Sr6BiAl(BO3)6 [R-3] by r2SCAN meta-GGA => in-plane electron effective mass m*ab 6.0 m_0, c-axis electron effective mass 4.6 m_0
Cd3(AsO4)2 [P-1] by r2SCAN meta-GGA => conduction-band effective mass at 4° from [110] 0.28 m_0, conduction-band effective mass at 17° from [1−1−1] 0.30 m_0, conduction-band effective mass at 20° from [1−11] 0.33 m_0
monoclinic Li3BaSb2 [C2/m] by r2SCAN+rVV10 => c-axis electron effective mass 0.23 m_0, electron m* (∥ b) 0.56 m_0, effective electron mass along a* 20 m_0
Rb4Na2BiP [P-6m2] by r2SCAN+rVV10 => in-plane electron effective mass m*ab 0.12 m_0, c-axis electron effective mass 0.17 m_0
Ga2Te2S [Cc] by r2SCAN+rVV10 => electron m* (∥ b) 0.21 m_0, electron effective mass along the a axis 0.25 m_0, effective electron mass along c* 1.4 m_0
rhombohedral TlBaSeBr [R-3m] by r2SCAN+rVV10 => in-plane electron effective mass m*ab 0.77 m_0
monoclinic TaO2 [P21/c] by r2SCAN meta-GGA => electron m* (∥ b) 0.42 m_0, me* (18° from [100]) 0.44 m_0, electron effective mass me* at 18° from the (001) normal 1.0 m_0
ZnCr2PaO8 [F222] by r2SCAN+U => electron effective mass along the a axis 8.7 m_0, electron m* (∥ b) 15 m_0, c-axis electron effective mass 32 m_0
LaCeBeN3 [P21/m] by r2SCAN meta-GGA => electron m* (∥ b) 0.63 m_0, electron mass 11° off the c-axis 0.78 m_0, me* at 11° from the (100) plane normal 3.6 m_0
Pb4ZrTi3O12 [I4mm] by r2SCAN meta-GGA => in-plane electron effective mass m*ab 0.72 m_0
orthorhombic RbNaCu2I4 [I222] by r2SCAN+rVV10 => electron effective mass along the a axis 0.86 m_0, c-axis electron effective mass 1.1 m_0, electron m* (∥ b) 2.0 m_0
orthorhombic MgTeO4 [Cmmm] by r2SCAN meta-GGA => electron effective mass along the a axis 0.27 m_0, c-axis electron effective mass 0.29 m_0, electron m* (∥ b) 0.51 m_0
tetragonal CePaSi2O8 [I-4m2] by r2SCAN meta-GGA => in-plane electron effective mass m*ab 17 m_0, c-axis electron effective mass 8.0 m_0
tetragonal TlBaUS4 [I4mm] by r2SCAN+rVV10 => in-plane electron effective mass m*ab 3.5 m_0
monoclinic CoMnSc2O6 [P21/c] by r2SCAN+U => electron m* (∥ b) 1.6 m_0, me* at 16° from the (100) plane normal 4.4 m_0, electron mass 16° off the c-axis 11 m_0
trigonal Sr3MgSb2O9 [P-3m1] by r2SCAN meta-GGA => in-plane electron effective mass m*ab 0.28 m_0, c-axis electron effective mass 0.37 m_0
MgAl2Cl8 [C2/c] by r2SCAN+rVV10 => electron mass 10° off the c-axis 0.40 m_0, electron m* (∥ b) 0.47 m_0, me* at 10° from the (100) plane normal 0.57 m_0
monoclinic C21H14N2O3 [P21] by r2SCAN+rVV10 => electron m* (∥ b) 15 m_0, electron effective mass along the a axis 16 m_0
orthorhombic CuPdGaO4 [Imma] by r2SCAN meta-GGA => electron effective mass along the a axis 0.52 m_0, c-axis electron effective mass 0.72 m_0, electron m* (∥ b) 1.1 m_0
triclinic RbS3 [P-1] by r2SCAN+rVV10 => electron effective mass me* at 14° from the (001) normal 0.61 m_0, conduction-band effective mass at 6° from [110] 1.4 m_0, conduction-band effective mass at 13° from [1−10] 5.3 m_0
orthorhombic TbScS3 [Pnma] by r2SCAN meta-GGA => c-axis electron effective mass 0.92 m_0, electron m* (∥ b) 1.3 m_0, electron effective mass along the a axis 2.4 m_0
monoclinic SnWF6 [C2/c] by r2SCAN+U => electron effective mass along [10−1] 2.4 m_0, electron m* (∥ b) 16 m_0
KNa2InCl4 [P2/m] by r2SCAN+rVV10 => electron m* (∥ b) 0.58 m_0, conduction-band effective mass at 9° from [101] 0.63 m_0, conduction-band effective mass at 12° from [10−1] 3.1 m_0
monoclinic Ce2MnO2S2 [C2/m] by r2SCAN meta-GGA => electron m* (∥ b) 0.96 m_0, me* at 14° from the (100) plane normal 2.0 m_0, electron mass 14° off the c-axis 2.4 m_0
rhombohedral C18H6Ca3O12 [R-3] by r2SCAN+rVV10 => in-plane electron effective mass m*ab 7.9 m_0, c-axis electron effective mass 14 m_0
tetragonal CsCeNb2O7 [P4/mmm] by r2SCAN+U => in-plane electron effective mass m*ab 0.38 m_0
rhombohedral RbK3(NO3)4 [R32] by r2SCAN meta-GGA => in-plane electron effective mass m*ab 1.7 m_0, c-axis electron effective mass 4.6 m_0
CuNiF4 [Cmmm] by r2SCAN+U => electron effective mass along the a axis 1.6 m_0, c-axis electron effective mass 2.6 m_0, electron m* (∥ b) 2.8 m_0
orthorhombic RaPdO2 [Cmcm] by r2SCAN meta-GGA => c-axis electron effective mass 0.62 m_0, electron effective mass along the a axis 1.1 m_0, electron m* (∥ b) 29 m_0
orthorhombic Bi2CrO6 [Aea2] by r2SCAN meta-GGA => c-axis electron effective mass 1.0 m_0, electron m* (∥ b) 1.2 m_0, electron effective mass along the a axis 1.7 m_0
AgMg2GaS4 [I-42m] by r2SCAN meta-GGA => in-plane electron effective mass m*ab 0.25 m_0, c-axis electron effective mass 0.27 m_0
monoclinic C9H4Ag2N2O3 [C2/c] by r2SCAN+rVV10 => conduction-band effective mass at 8° from [10−1] 0.56 m_0, conduction-band effective mass at 27° from [101] 0.95 m_0